Calculated properties

C49 zirconium disilicide (001) (film 7.4 angstroms in thickness) was studied in PBE, where its γ_surf equals 1.51 J m⁻².
Within LDA, ordered Sn0.25Si0.75 in P-6m2 (remark: doubtful) is found to have a near-Fermi-level density of states (DOS, window half-width ≈ 0.4 eV) of 0.083 states/eV per atom.
A sheet of HfTaSe2Te2 in Pm (2 layers) was studied in PBE+D3(BJ) (remark: doubtful), where its electron work function equals 4.38 eV.
Substitutional yttrium on the calcium site (YCa) in anhydrite II (calcium sulfate) (25% Y-doped) was studied in PBE, where its net spin magnetization integrated over the cell equals 0.969 μB and its maximum local spin moment equals 0.329 μB.
Within LDA, B1 indium nitride (001) (film 9.3 angstroms in thickness) (remark: doubtful) is found to have an electron work function of 4.59 eV.
ThGe2 (thorium digermanide) in Cmmm was studied in r2SCAN+D3(BJ)-ATM, where its near-Fermi-level density of states (DOS, window half-width ≈ 0.2 eV) equals 0.332 states/eV per atom.
Within PBE, ordered Hf0.5Zr0.5Ge0.5Si0.5O4 in I-4 is found to have a theoretical electronic band gap of 4.38 eV.
Within HSE06, beta-platinum(II) iodide (010) in P21/c (film 17.0 angstroms in thickness) is found to have a theoretical electronic band gap of 1.13 eV.
Within PBEsol, Ti4Ni4SiGe3 in P-43m is found to have a speed of sound (shear waves, polycrystal) of 3.799 km s⁻¹ and a Debye temperature derived from elastic moduli of 516.5 K.
Within PBEsol, ordered MgCrPBr0.25Cl0.75 in Imm2 is found to have an atomic volume of 22.7 Å3/atom.
ordered Hf0.5Ti0.5O2 in P4/nbm was studied in WC, where its atomic volume equals 10.3 Å3/atom.
Within PBE, NiAs-type chromium monotelluride (10-10) in P63/mmc (film 3.6 angstroms in thickness) is found to have a mean NN distance of 2.810 Å, a geometric slab thickness excluding atomic radii of 2.154 Å and a minimum distance between any two atoms of 2.810 Å.
Within PBE, intermetallic Cr3Mo in Fm-3m is found to have an incompressibility of 255 GPa.
A neutral vacant barium site (VBa) in intermetallic BaAl4 in I4/mmm (biaxially strained by +1.5% in the (001) plane, supercell of 25 atoms, aluminum-rich) was studied in PBEsol (remark: doubtful: it includes the strain energy of another functional's geometry), where its defect formation enthalpy ΔH_f equals 2.18 eV.
intermetallic Fe3Co2Ni (010) in Cmmm (film 5.8 angstroms in thickness) was studied in RPBE, where its magnetization M equals 2.13 μ_B/atom.
Within PBEsol, Sn substituting for Si in WGeSi in Cmcm (1 in 12) is found to have a near-Fermi-level density of states (DOS, window half-width ≈ 0.4 eV) of 0.211 states/eV per atom.